Computed values

r²SCAN+rVV10 run on Ba1 Bi1 Pd2 Sn1(100) surface (space group P2_1/m), outermost layer Pd, subsurface BaBi finished: displacement of surface palladium atoms away from the middle of the slab = -0.67 Å
DFT-r2SCAN run on EuRh2 (space group Fd-3m), (100) surface, ending in half a plane of Rh over Eu finished: displacement of surface rhodium atoms away from the middle of the slab = -0.24 Å
DFT-r2SCAN run on BaPtSi (space group P213), (100) surface, ending in Pt over Ba finished: displacement of surface platinum atoms away from the middle of the slab = -0.31 Å
DFT-r2SCAN run on N9 Sc1 Ti9(001) surface (space group P-1), outermost layer half a plane of N, subsurface 2 Ti finished: displacement of surface nitrogen atoms away from the middle of the slab = -0.15 Å
DFT-r2SCAN run on Aurivillius-phase SrBi2Ta2O9(110) surface (space group Cmc2_1), outermost layer O, subsurface BiO and TaO finished: displacement of surface oxygen atoms away from the middle of the slab = -0.32 Å
DFT-r2SCAN run on Ge6 Mn6 Y1(10-11) surface (space group P6/mmm), outermost layer half a plane of Y, subsurface Ge finished: displacement of surface yttrium atoms away from the middle of the slab = 0.01 Å
r²SCAN+U run on spinel MnCr2O4(100) surface, outermost layer half a plane of Mn, subsurface 2 O finished: displacement of surface manganese atoms away from the middle of the slab = -1.18 Å
DFT-r2SCAN run on Cd1 Hg2(110) surface (space group I4/mmm), outermost layer Cd1 Hg2, subsurface Cd1 Hg2 finished: displacement of surface mercury atoms away from the middle of the slab = 0.01 Å, displacement of surface cadmium atoms away from the middle of the slab = -0.16 Å
r²SCAN+rVV10 run on olivine-type Ca2SnS4(121) surface, outermost layer S, subsurface 2 S finished: displacement of surface sulfur atoms away from the middle of the slab = -0.29 Å
DFT-r2SCAN run on Mn2 Ti1(0001) surface (space group P6_3/mmc), outermost layer half a plane of Mn, subsurface Ti finished: displacement of surface manganese atoms away from the middle of the slab = 0.05 Å
DFT-r2SCAN run on A15-type V3Ge(100) surface, outermost layer half a plane of V, subsurface V2Ge finished: displacement of surface vanadium atoms away from the middle of the slab = -0.03 Å
r²SCAN+rVV10 run on GaSbS3 (space group Pnma), (111) surface, ending in S over Sb, S and S finished: displacement of surface sulfur atoms away from the middle of the slab = 0.28 Å
DFT-r2SCAN run on P2 Si2 Ti5(100) surface (space group Cmce), outermost layer P, subsurface 2 Ti finished: displacement of surface phosphorus atoms away from the middle of the slab = 0.01 Å
r²SCAN+rVV10 run on Ag2 Ge1 Hg1 S2 Se2(010) surface (space group Fmm2), outermost layer half a plane of Ag, subsurface Se finished: displacement of surface silver atoms away from the middle of the slab = -0.91 Å
DFT-r2SCAN run on orthorhombic PtSi(100) surface (space group Pnma), outermost layer Si, subsurface 2 Pt finished: displacement of surface silicon atoms away from the middle of the slab = -0.08 Å
r²SCAN+U run on alpha-MnMoO4(110) surface, outermost layer O, subsurface O and Mn2O4 finished: displacement of surface oxygen atoms away from the middle of the slab = -0.12 Å
r²SCAN+rVV10 run on Gd3CI3 (space group P21/m), (10-1) surface, ending in 2 I over Gd finished: displacement of surface iodine atoms away from the middle of the slab = -0.05 Å
DFT-r2SCAN run on Ga1 Mn1 Se3(102) surface (space group Pnma), outermost layer Se, subsurface Se finished: displacement of surface selenium atoms away from the middle of the slab = -0.11 Å
DFT-r2SCAN run on Ir1 Tm3(010) surface (space group Pnma), outermost layer Tm, subsurface TmIr finished: displacement of surface thulium atoms away from the middle of the slab = -0.12 Å
DFT-r2SCAN run on Ba6 F26 Mg7(123) surface (space group Immm), outermost layer F, subsurface 2 F, F, 2 F, MgF5, Mg and Ba3Mg2F2 finished: displacement of surface fluorine atoms away from the middle of the slab = -0.33 Å
DFT-r2SCAN run on B2 MnRh(110) surface, outermost layer MnRh, subsurface MnRh finished: displacement of surface manganese atoms away from the middle of the slab = 0.07 Å, displacement of surface rhodium atoms away from the middle of the slab = -0.13 Å
DFT-r2SCAN run on Ag1 B1 Hg2 S4(110) surface (space group Pmn2_1), outermost layer Ag, subsurface S finished: displacement of surface silver atoms away from the middle of the slab = -0.58 Å
DFT-r2SCAN run on Al1 Ga2 In1 O6(001) surface (space group C2/c), outermost layer O, subsurface 2 O finished: displacement of surface oxygen atoms away from the middle of the slab = 0.06 Å
DFT-r2SCAN run on La2Ni2In (space group P4/mbm), (100) surface, ending in La over Ni finished: displacement of surface lanthanum atoms away from the middle of the slab = 0.03 Å